Simulation summary

According to harmonic transition-state theory on r2SCAN+rVV10//rev-vdW-DF2, the dissociation of adsorbed MoO(OH)Cl2 into adsorbed MoO2Cl2 and H on Mo(111) (remark: the same calculation in rev-vdW-DF2 missed its lab check on barriers) has a log10 of the forward rate constant in s⁻¹ at 200 °C of 3.6, a log10 of the forward rate constant in s⁻¹ at 300 °C of 5.2, a log10 of the forward rate constant in s⁻¹ at 400 °C of 6.3 and a log10 of the backward rate constant in site⁻¹ s⁻¹ at 300 °C and unit coverages of -0.5.
At the harmonic transition-state theory on r2SCAN+rVV10//rev-vdW-DF2 level, the formation of adsorbed cyclopentadiene and H* from cyclo[CH2CH2CHCHCH]* on Ru(0001) (remark: the same calculation in rev-vdW-DF2 missed its lab check on barriers) shows a log10 of the forward rate constant in s⁻¹ at 200 °C of 10.8, a log10 of the forward rate constant in s⁻¹ at 300 °C of 11.2, a log10 of the forward rate constant in s⁻¹ at 400 °C of 11.6 and a log10 of the backward rate constant in site⁻¹ s⁻¹ at 300 °C and unit coverages of 5.4.
At the harmonic transition-state theory on optB88-vdW//rev-vdW-DF2 level, the reaction RhCl(CO)* → RhCl* + CO* on Rh(111) precovered with 4.0 I per nm² (1.01 nm² cell) (remark: the same calculation in rev-vdW-DF2 missed its lab check on clean surfaces' barriers; the barrier may be too high, as the path starts above the reactants' lowest state; the saddle has no imaginary mode on a rigid slab) shows a log10 of the forward rate constant in s⁻¹ at 200 °C of 5.1, a log10 of the forward rate constant in s⁻¹ at 300 °C of 6.4, a log10 of the forward rate constant in s⁻¹ at 400 °C of 7.3 and a log10 of the backward rate constant in site⁻¹ s⁻¹ at 300 °C and unit coverages of 8.1.
At the harmonic transition-state theory on r2SCAN+rVV10//rev-vdW-DF2 level, the dissociation of adsorbed CH4 into adsorbed CH3 and H on Ir(211) (remark: the same calculation in rev-vdW-DF2 missed its lab check on barriers) shows a log10 of the forward rate constant in s⁻¹ at 200 °C of 10.6, a log10 of the forward rate constant in s⁻¹ at 300 °C of 10.9, a log10 of the forward rate constant in s⁻¹ at 400 °C of 11.0, a log10 of the backward rate constant in site⁻¹ s⁻¹ at 300 °C and unit coverages of 3.3 and a log10 γ at 300 °C, γ = reaction probability per gas-surface collision of -0.2.
According to harmonic transition-state theory on optB88-vdW//rev-vdW-DF2, the dissociation of adsorbed SiHI3 into adsorbed SiI3 and H on Cu(111) (remark: the same calculation in rev-vdW-DF2 missed its lab check on barriers; it probably has a faster way to split; no saddle was found on the path; further bonds break past the saddle) has a log10 of the forward rate constant in s⁻¹ at 200 °C of 10.8, a log10 of the forward rate constant in s⁻¹ at 300 °C of 11.3, a log10 of the forward rate constant in s⁻¹ at 400 °C of 11.6, a log10 of the backward rate constant in site⁻¹ s⁻¹ at 300 °C and unit coverages of 2.5 and a log10 γ at 300 °C, γ = reaction probability per gas-surface collision of 0.0.
At the harmonic transition-state theory on optB88-vdW//rev-vdW-DF2 level, splitting of cyclo[CH(SiH2)CHCHCHCH]* into cyclopentadienyl* and SiH2* on C54-type TiSi2(111) with Si termination (remark: the same calculation in rev-vdW-DF2 missed its lab check on barriers) shows a log10 of the forward rate constant in s⁻¹ at 200 °C of 7.4, a log10 of the forward rate constant in s⁻¹ at 300 °C of 8.2 and a log10 of the forward rate constant in s⁻¹ at 400 °C of 8.8.
At the harmonic transition-state theory on RPBE//rev-vdW-DF2 level, the surface reaction MoI2_ads + H_ads → MoI_ads + HI_ads on Si-terminated tetragonal MoSi2(112) (remark: the saddle has no imaginary mode on a rigid slab) shows a common logarithm of the rate constant of the forward reaction in s⁻¹ per site, at 200 °C and unit coverages of -6.0, a common logarithm of the rate constant of the forward reaction in s⁻¹ per site, at 300 °C and unit coverages of -2.7, a common logarithm of the rate constant of the forward reaction in s⁻¹ per site, at 400 °C and unit coverages of -0.3 and a log10 of the backward rate constant in site⁻¹ s⁻¹ at 300 °C and unit coverages of 11.8.